First-principles data

[harmonic transition-state theory on optB88-vdW//rev-vdW-DF2] the reaction CH2C* → CHC* + H* on Ir(100) (remark: the same calculation in rev-vdW-DF2 missed its lab check on barriers): log10 of the forward rate constant in s⁻¹ at 200 °C = 9.3, log10 of the forward rate constant in s⁻¹ at 300 °C = 9.9, log10 of the forward rate constant in s⁻¹ at 400 °C = 10.4, log10 of the reverse rate coefficient in s⁻¹ per surface site at 300 °C, for unit coverages of the reacting species = 6.2
[harmonic transition-state theory on RPBE//rev-vdW-DF2] reaction Si2H6* + Cl* → SiH3SiH2* + HCl* on Ru/Si-terminated CsCl-type RuSi(110) precovered with 7.2 Cl per nm², 0.97 nm² cell (remark: the surface itself rearranges; the layer rearranges into a higher form than its reference, and a lower one may exist; the barrier may be far too high, as the path may not begin at the reactant's lowest pose): log10 k_fwd (s⁻¹ per site, unit coverages) at 200 °C = 0.0, log10 k_fwd (s⁻¹ per site, unit coverages) at 300 °C = 2.5, log10 k_fwd (s⁻¹ per site, unit coverages) at 400 °C = 4.3
[harmonic transition-state theory on optB88-vdW//rev-vdW-DF2] decomposition of SiH3CH3* to CH3* + SiH3* on t-WSi2(112) with Si termination and a precoverage of 4.0 N(CH3)2/nm², 1.24 nm² cell (remark: the same calculation in rev-vdW-DF2 missed its lab check on clean surfaces' barriers; the barrier may be too low, as DFT didn't follow the whole path): log10 of the forward rate constant in s⁻¹ at 200 °C = -5.9, log10 of the forward rate constant in s⁻¹ at 300 °C = -2.6, log10 of the forward rate constant in s⁻¹ at 400 °C = -0.3, log10 of the reverse rate coefficient in s⁻¹ per surface site at 300 °C, for unit coverages of the reacting species = -4.8, log10 of the reactive sticking probability at 300 °C, assuming no blocking by the layer = -14.5
[harmonic transition-state theory on r2SCAN+rVV10//rev-vdW-DF2] the reaction N(CH3)2* → CH3NCH2* + H* on Al-terminated θ-CuAl2(001) precovered with 13.7 O per nm², 1.46 nm² cell (remark: the same calculation in rev-vdW-DF2 missed its lab check on clean surfaces' barriers; the surface itself rearranges; the layer rearranges into a lower form than its reference; the layer has a lower arrangement that the search missed; the barrier may be too high, as the path starts above the reactants' lowest state; counts from the reactant's rearranged layer; the top may be too high, as its layer is in a higher form than the reactant's; may include a further rebuilding of the surface): log10 of the forward rate constant in s⁻¹ at 200 °C = -7.1, log10 of the forward rate constant in s⁻¹ at 300 °C = -3.5, log10 of the forward rate constant in s⁻¹ at 400 °C = -1.0
[harmonic transition-state theory on rev-vdW-DF2] *CFO → *CF + *O on Ru(0001) predosed with oxygen to 9.8 atoms nm⁻², 1.02 nm² cell (remark: this method missed its lab check on clean surfaces' barriers; the barrier may be too high, as the path starts above the reactants' lowest state; the layer rearranges into a higher form than its reference, and a lower one may exist): log10 of the forward rate constant in s⁻¹ at 200 °C = -4.3, log10 of the forward rate constant in s⁻¹ at 300 °C = -1.3, log10 of the forward rate constant in s⁻¹ at 400 °C = 0.8, log10 of the reverse rate coefficient in s⁻¹ per surface site at 300 °C, for unit coverages of the reacting species = -0.7
[harmonic transition-state theory on rev-vdW-DF2] the reaction Rh(acac)(cod)* → Rh(CH3C(O)CHC(CH2)O)(cod)* + H* on Rh(211) precovered with 11.2 B per nm², 1.78 nm² cell, acac: acetylacetonate, cod: 1,5-cyclooctadiene (remark: this method missed its lab check on clean surfaces' barriers; the surface itself rearranges; may be too fast, as any rise to the separated fragments isn't counted): log10 of the forward rate constant in s⁻¹ at 200 °C = 8.3, log10 of the forward rate constant in s⁻¹ at 300 °C = 9.0, log10 of the forward rate constant in s⁻¹ at 400 °C = 9.6, log10 of the reaction probability per incident gas molecule at 300 °C = 0.0
[harmonic transition-state theory on RPBE//rev-vdW-DF2] reaction Si3H8* → SiH3SiH2* + SiH3* on Si-terminated IrSi(011) (axes b < a < c) precovered with 4.4 PF3 per nm², 1.57 nm² cell (remark: further bonds break past the saddle; the reactant is unbound in this method, so this means little): log10 of the forward rate constant in s⁻¹ at 200 °C = -22.7, log10 of the forward rate constant in s⁻¹ at 300 °C = -17.0, log10 of the forward rate constant in s⁻¹ at 400 °C = -12.9
[harmonic transition-state theory on rev-vdW-DF2] reaction Al(EtCp)Cl2* → Al(EtCp)Cl* + Cl* on Al/Ir-terminated IrAl(110) (remark: this method missed its lab check on barriers; an adsorbate's ring lies on the surface, and has nearly left its metal): log10 of the forward rate constant in s⁻¹ at 200 °C = 8.5, log10 of the forward rate constant in s⁻¹ at 300 °C = 9.3, log10 of the forward rate constant in s⁻¹ at 400 °C = 9.8, log10 of the reverse rate coefficient in s⁻¹ per surface site at 300 °C, for unit coverages of the reacting species = 8.8
[harmonic transition-state theory on optB88-vdW//rev-vdW-DF2] reaction MoH2Cp2* → MoH2(cyclo[CCHCHCHCH])(Cp)* + H* on Mo(110) precovered with 11.4 H per nm², 1.75 nm² cell (remark: the same calculation in rev-vdW-DF2 missed its lab check on clean surfaces' barriers; an adsorbate's ring lies on the surface, and has nearly left its metal; an adsorbed state may be short-lived; the barrier may be far too high, as the path may not begin at the reactant's lowest pose; may be too fast, as any rise to the separated fragments isn't counted): log10 of the forward rate constant in s⁻¹ at 200 °C = 2.4, log10 of the forward rate constant in s⁻¹ at 300 °C = 4.3, log10 of the forward rate constant in s⁻¹ at 400 °C = 5.7
[harmonic transition-state theory on rev-vdW-DF2] SiH3CH3* dissociation into SiH2CH3* and H* on Si-terminated Mo3Si(110) with 17.0 preadsorbed O atoms per nm², 1.35 nm² cell (remark: this method missed its lab check on clean surfaces' barriers; the surface itself rearranges; the layer rearranges into a lower form than its reference; it may split as it lands; the layer has a lower arrangement that the search missed; counts from the reactant's rearranged layer; the top may be too high, as its layer is in a higher form than the reactant's; the search may have missed a lower arrangement of the layer; may include a further rebuilding of the surface): log10 of the forward rate constant in s⁻¹ at 200 °C = 2.8, log10 of the forward rate constant in s⁻¹ at 300 °C = 4.5, log10 of the forward rate constant in s⁻¹ at 400 °C = 5.7
[harmonic transition-state theory on RPBE//rev-vdW-DF2] reaction Al(iPr-amd)(CH3)2* → Al(CH3)2* + iPr-amd* on Al/Cu-terminated η2-CuAl(001) (axes b < c < a), iPr-amd: N,N'-diisopropylacetamidinate (remark: the reactant is unbound in this method, so this means little): log10 of the forward rate constant in s⁻¹ at 200 °C = 13.0, log10 of the forward rate constant in s⁻¹ at 300 °C = 13.1, log10 of the forward rate constant in s⁻¹ at 400 °C = 13.1
[harmonic transition-state theory on RPBE//rev-vdW-DF2] reaction Al(N(CH3)2)2(CH3O)* → Al(N(CH3)2)2* + CH3O* on Al-terminated D023-ZrAl3(110): log10 of the forward rate constant in s⁻¹ at 200 °C = 7.3, log10 of the forward rate constant in s⁻¹ at 300 °C = 8.5, log10 of the forward rate constant in s⁻¹ at 400 °C = 9.3, log10 of the reverse rate coefficient in s⁻¹ per surface site at 300 °C, for unit coverages of the reacting species = 6.3, log10 of the reaction probability per incident gas molecule at 300 °C = 0.0
[harmonic transition-state theory on optB88-vdW//rev-vdW-DF2] reaction SiN(CH3)2* + H* → HN(CH3)2* + Si* on Si/Ti-terminated Ti5Si3(0001) (remark: the same calculation in rev-vdW-DF2 missed its lab check on barriers; the program warned about an electronic state; the saddle is only one stage's, and another may be higher; a much lower path may exist; DFT didn't follow the whole path): log10 k_fwd (s⁻¹ per site, unit coverages) at 200 °C = -12.0, log10 k_fwd (s⁻¹ per site, unit coverages) at 300 °C = -7.6, log10 k_fwd (s⁻¹ per site, unit coverages) at 400 °C = -4.4, log10 of the reverse rate coefficient in s⁻¹ per surface site at 300 °C, for unit coverages of the reacting species = 4.4
[harmonic transition-state theory on r2SCAN+rVV10//rev-vdW-DF2] reaction (EtCp)* → cyclo[C(CHCH3)CHCHCHCH]* + H* on Al-terminated NiAl(100) (remark: the same calculation in rev-vdW-DF2 missed its lab check on barriers): log10 of the forward rate constant in s⁻¹ at 200 °C = 4.8, log10 of the forward rate constant in s⁻¹ at 300 °C = 6.3, log10 of the forward rate constant in s⁻¹ at 400 °C = 7.3, log10 of the reverse rate coefficient in s⁻¹ per surface site at 300 °C, for unit coverages of the reacting species = 2.0
[harmonic transition-state theory on r2SCAN+rVV10//rev-vdW-DF2] splitting of surface-bound CoH(PF3)4 into surface-bound Co(PF3)4 and H on the Co/Si-terminated (100) face of CoSi already carrying 5.1 CH3 adsorbates per square nanometer, 1.56 nm² cell (remark: the same calculation in rev-vdW-DF2 missed its lab check on clean surfaces' barriers; it may split as it lands; the barrier may be too high, as the path starts above the reactants' lowest state; the slab's lower magnetic state isn't used; may be too fast, as any rise to the separated fragments isn't counted): log10 of the forward rate constant in s⁻¹ at 200 °C = 2.6, log10 of the forward rate constant in s⁻¹ at 300 °C = 4.3, log10 of the forward rate constant in s⁻¹ at 400 °C = 5.5
[harmonic transition-state theory on RPBE//rev-vdW-DF2] Langmuir–Hinshelwood reaction between Al(CH3CH(CH2)CH3)3* and RuCl4* yielding Al(CH3CH(CH2)CH3)3Cl* and RuCl3* on the Al/Ru-terminated RuAl(110) slab (remark: only an estimate, as no saddle converged; further bonds break past the saddle): log10 k_fwd (s⁻¹ per site, unit coverages) at 200 °C = -4.5, log10 k_fwd (s⁻¹ per site, unit coverages) at 300 °C = -1.4, log10 k_fwd (s⁻¹ per site, unit coverages) at 400 °C = 0.8, log10 of the reverse rate coefficient in s⁻¹ per surface site at 300 °C, for unit coverages of the reacting species = 6.0
[harmonic transition-state theory on r2SCAN+rVV10//rev-vdW-DF2] splitting of surface-bound MoO2Cl2 into adsorbed MoO2Cl and one chlorine adatom on the silicon-terminated (112) face of tetragonal MoSi2 precovered with 5.6 iodine atoms per square nanometer, 1.24 nm² cell (remark: the same calculation in rev-vdW-DF2 missed its lab check on clean surfaces' barriers; the surface itself rearranges; the layer rearranges into a higher form than its reference, and a lower one may exist; the search may have missed a lower arrangement of the layer; only an estimate, as no saddle converged; may be too fast, as any rise to the separated fragments isn't counted; further bonds break past the saddle): log10 of the forward rate constant in s⁻¹ at 200 °C = 7.0, log10 of the forward rate constant in s⁻¹ at 300 °C = 8.1, log10 of the forward rate constant in s⁻¹ at 400 °C = 8.8, log10 of the reactive sticking probability at 300 °C, assuming no blocking by the layer = 0.0
[harmonic transition-state theory on r2SCAN+rVV10//rev-vdW-DF2] Al(CH3)3(ads) → Al(CH3)2(ads) + CH3(ads) on Ni2Al3(10-11) with Al termination (remark: the same calculation in rev-vdW-DF2 missed its lab check on barriers; the saddle has no imaginary mode on a rigid slab): log10 of the forward rate constant in s⁻¹ at 200 °C = 12.5, log10 of the forward rate constant in s⁻¹ at 300 °C = 12.5, log10 of the forward rate constant in s⁻¹ at 400 °C = 12.5, log10 of the reverse rate coefficient in s⁻¹ per surface site at 300 °C, for unit coverages of the reacting species = 6.6, log10 of the reaction probability per incident gas molecule at 300 °C = 0.0
[harmonic transition-state theory on r2SCAN+rVV10//rev-vdW-DF2] the reaction dmap* + H2O2* → Hdmap* + OOH* on Ni(111), Hdmap: 1-dimethylamino-2-propanol, dmap: 1-dimethylamino-2-propoxide (remark: the same calculation in rev-vdW-DF2 missed its lab check on barriers; close to its periodic image, so may depend on the cell's size; no saddle was found on the path; a reactant or product has no intact minimum; further bonds break past the saddle): log10 k_fwd (s⁻¹ per site, unit coverages) at 200 °C = 9.5, log10 k_fwd (s⁻¹ per site, unit coverages) at 300 °C = 10.1, log10 k_fwd (s⁻¹ per site, unit coverages) at 400 °C = 10.5
[harmonic transition-state theory on RPBE//rev-vdW-DF2] reaction Ta((CH3)3CN)(N(CH3)2)3(NH3)* → Ta((CH3)3CN)(N(CH3)2)2(NH3)* + N(CH3)2* on N-terminated ε-TaN(10-11) (remark: a pose with a barely broken bond is lower): log10 of the forward rate constant in s⁻¹ at 200 °C = 13.0, log10 of the forward rate constant in s⁻¹ at 300 °C = 13.0, log10 of the forward rate constant in s⁻¹ at 400 °C = 12.9
[harmonic transition-state theory on RPBE//rev-vdW-DF2] decomposition of adsorbed CH3CCHCCH2 to adsorbed CH2CCHC and adsorbed CH3 on Co/Si-terminated CoSi2(110): log10 of the forward rate constant in s⁻¹ at 200 °C = -4.9, log10 of the forward rate constant in s⁻¹ at 300 °C = -1.7, log10 of the forward rate constant in s⁻¹ at 400 °C = 0.6, log10 of the reverse rate coefficient in s⁻¹ per surface site at 300 °C, for unit coverages of the reacting species = 4.9
[harmonic transition-state theory on optB88-vdW//rev-vdW-DF2] reaction Ni(dmap)2* → Ni(dmap)* + dmap* on Ni/Si-terminated NiSi(111) precovered with 3.9 I per nm², 1.54 nm² cell, dmap: 1-dimethylamino-2-propoxide (remark: the same calculation in rev-vdW-DF2 missed its lab check on clean surfaces' barriers; may be too fast, as any rise to the separated fragments isn't counted): log10 of the forward rate constant in s⁻¹ at 200 °C = 8.8, log10 of the forward rate constant in s⁻¹ at 300 °C = 9.5, log10 of the forward rate constant in s⁻¹ at 400 °C = 10.0
[harmonic transition-state theory on r2SCAN+rVV10//rev-vdW-DF2] the reaction AlH(Me-amd)* → Al(Me-amd)* + H* on Cu(111), Me-amd: N,N'-dimethylacetamidinate (remark: the same calculation in rev-vdW-DF2 missed its lab check on barriers): log10 of the forward rate constant in s⁻¹ at 200 °C = 12.7, log10 of the forward rate constant in s⁻¹ at 300 °C = 12.9, log10 of the forward rate constant in s⁻¹ at 400 °C = 13.0, log10 of the reverse rate coefficient in s⁻¹ per surface site at 300 °C, for unit coverages of the reacting species = 11.8
[harmonic transition-state theory on r2SCAN+rVV10//rev-vdW-DF2] c-[C(CO)CHCHCHCH]* + O* → c-[C(CO)CCHCHCH]* + OH* on Pt(111) (remark: the same calculation in rev-vdW-DF2 missed its lab check on barriers): log10 k_fwd (s⁻¹ per site, unit coverages) at 200 °C = -2.6, log10 k_fwd (s⁻¹ per site, unit coverages) at 300 °C = 0.3, log10 k_fwd (s⁻¹ per site, unit coverages) at 400 °C = 2.3, log10 of the reverse rate coefficient in s⁻¹ per surface site at 300 °C, for unit coverages of the reacting species = 5.6